G0W0@ωB97X-D3(BJ)//ωB97X-D3(BJ) gives gaseous PMe2Ph (name: dimethyl(phenyl)phosphine) (remark: not checked against measurements) a binding energy of occupied level 16 counted down from the HOMO, degenerate levels counted once of 22.4 eV, a binding energy of occupied level 17 counted down from the HOMO, degenerate levels counted once of 23.1 eV, a binding energy of occupied level 18 counted down from the HOMO, degenerate levels counted once of 23.5 eV, a binding energy of occupied level 19 counted down from the HOMO, degenerate levels counted once of 24.1 eV and a binding energy of occupied level 20 counted down from the HOMO, degenerate levels counted once of 26.3 eV.